Computed values

orthorhombic intermetallic Sr₆Mg₃Zn₂Cu (space group Cmmm, #65); r2SCAN+D4 (remark: doubtful: it includes the strain energy of another functional's geometry); enthalpy of formation: -0.04 eV atom⁻¹
monoclinic BaCdH₂O₂F₂ (space group Pm, #6); DFT-r2SCAN; enthalpy of formation: -2.17 eV atom⁻¹
tetragonal CaLa₂SiN (space group P4/mmm, #123); PET-MAD-S 1.6 (machine-learned potential); enthalpy of formation: -0.95 eV atom⁻¹
rhombohedral intermetallic LaPdCuZn (space group R3m, #160); optB88-vdW; enthalpy of formation: -0.52 eV atom⁻¹
orthorhombic Sr₄SbCl₅ (space group Immm, #71); rMS-RPBEl; enthalpy of formation: -2.08 eV atom⁻¹
tetragonal intermetallic Ti₄IrAu (space group P4/mmm, #123); DFT (LDA); enthalpy of formation: -0.57 eV atom⁻¹
tetragonal TaSi (tantalum silicide) (space group I4₁md, #109); DFT-PBEsol; enthalpy of formation: -0.18 eV atom⁻¹
orthorhombic CaPbHf₂O₆ (calcium lead hafnium oxide) (space group Imm2, #44); SevenNet-0 (machine-learned potential); enthalpy of formation: -3.01 eV atom⁻¹
Rb2AgBr3Cl (space group Amm2); DFT-r2SCAN; enthalpy of formation: -1.43 eV atom⁻¹
cubic Ru₂Ge (ruthenium germanide) (space group Fm3̄m, #225); DFT-r2SCAN; enthalpy of formation: 0.24 eV atom⁻¹
monoclinic Pb₃Sn₂HgTe₆ (lead tin mercury telluride) (space group C2/m, #12); DFT-PBEsol; enthalpy of formation: -0.28 eV atom⁻¹
orthorhombic Cd₂ZnSe₃ (cadmium zinc selenide) (space group Cmc2₁, #36); DFT (LDA) (remark: doubtful: it includes the strain energy of another functional's geometry); enthalpy of formation: -0.55 eV atom⁻¹
tetragonal AgInGeO₄ (space group I4̄, #82); MACE-MPA-0 (machine-learned potential); enthalpy of formation: -1.39 eV atom⁻¹
hexagonal AgAuI₂ (silver gold iodide) (space group P6₃/mmc, #194); MS2 (remark: doubtful: it includes the strain energy of another functional's geometry); enthalpy of formation: -0.03 eV atom⁻¹
chalcopyrite ZnSiAs₂; DFT-PBEsol; enthalpy of formation: -0.17 eV atom⁻¹ [measured: formation enthalpy -92.9 kJ/mol]
trigonal Ag₂ZrP₂ (silver zirconium phosphide) (space group P3̄m1, #164); DFT (LDA); enthalpy of formation: -0.48 eV atom⁻¹
tetragonal intermetallic Fe₂Pd₃Zn (space group P4/mmm, #123); DFT-r2SCAN; enthalpy of formation: -0.27 eV atom⁻¹
ZrGaSe (space group P4/nmm); DFT-r2SCAN; enthalpy of formation: -1.09 eV atom⁻¹
chalcopyrite ZnGeP2 (space group I-42d); PET-OMAD-S+D3(BJ) (machine-learned potential); enthalpy of formation: -0.17 eV atom⁻¹ [measured: formation enthalpy -96.7 kJ/mol, or -0.251 eV/atom]
tetragonal intermetallic Ta₄Pd (space group I4/mmm, #139); PET-MAD-S 1.6 (machine-learned potential); enthalpy of formation: -0.11 eV atom⁻¹
LiBaSF (space group P4/nmm); PET-MAD-S 1.6 (machine-learned potential); enthalpy of formation: -2.80 eV atom⁻¹
tetragonal intermetallic Hf₂Pd (space group I4/mmm, #139); MACE-MPA-0 (machine-learned potential); enthalpy of formation: -0.53 eV atom⁻¹
rhombohedral intermetallic PdAg₂Sn₄ (space group R3̄m, #166); SevenNet-0 (machine-learned potential); enthalpy of formation: -0.17 eV atom⁻¹
tetragonal Nb₂RhSi₂ (niobium rhodium silicide) (space group P4/mbm, #127); PET-OMat-S (machine-learned potential); enthalpy of formation: -0.68 eV atom⁻¹